r2SCAN with half a core hole predicts that an O atom (neighbours Ga at 1.87 Å (which has 4 O), In at 2.13 Å (4 O), In at 2.16 Å (5 O); 2.76 Å from the defect) at an O vacancy (charge 0; the missing O was bonded to 1 In, 1 Ga and 2 Zn; nearest metals Ga at 1.7 Å, Zn at 1.9 Å, Zn at 2.0 Å, In at 2.9 Å and Ga at 3.2 Å) in amorphous indium gallium zinc oxide with an atomic ratio of In:Ga:Zn = 4:2:3 (1 eV broadening, energies calibrated against the measured ZnO peak) (remark: not checked against measurements; a learned potential made the glass) has an O K-edge XANES peak height (absolute cross section, peak 1 of 3) of 0.88 Mb, an O K-edge absorption cross section at the 2nd of 3 peaks of 0.72 Mb and a maximum cross-section of the 3rd of 3 peaks in the O K-edge absorption spectrum of 1.00 Mb.
r2SCAN with HSE06 band edges gives magnesium on the tungsten site (MgW) in O$_3$W in P2$_1$/c a zero-phonon line (ZPL) for electron capture at q = -3 of 1.65 eV, a structural relaxation energy after a defect of charge -3 captures an electron of 1.12 eV, an average phonon energy ⟨ħω⟩ for electron trapping at a defect of charge -3 of 52 meV, a Huang–Rhys factor (lower bound) for electron capture in the -3 charge state of 21.5 and a configuration-coordinate crossing-point barrier for electron capture by the -3 charge state of 0.06 eV.